Computed values

At the DFT-HSE06 level, Sr2Hf2ZrO8 (C2/m) shows a volume of 15.2 Å³/atom.

According to DFT-HSE06, AgCuSb (P4/nmm) has a volume of 19.0 Å³/atom.